DFT results

Task: estimate the r2SCAN result for tetragonal TeTi3 (I-4, #82).
Answer: elastic constant (C16) 3.1 GPa

Task: estimate the r²SCAN+U result for orthorhombic O4VZn2 (Imma, #74).
Answer: elastic constant (C44) 86.1 GPa, elastic constant (C55) 83.1 GPa and elastic constant (C66) 41.9 GPa

Q: What does r2SCAN give for monoclinic CuF6Zn2 (P21/c, #14)?
A: The elastic constant (C11) is 142 GPa, the elastic constant (C12) is 44.2 GPa, the elastic constant (C13) is 60.5 GPa, the elastic constant (C22) is 62.6 GPa, the elastic constant (C23) is 56.1 GPa and the elastic constant (C33) is 115 GPa.

Task: estimate the r2SCAN result for orthorhombic LaNiPdY (Amm2, #38).
Answer: elastic constant (C44) 24.8 GPa, elastic constant (C55) 35.4 GPa and elastic constant (C66) 26.4 GPa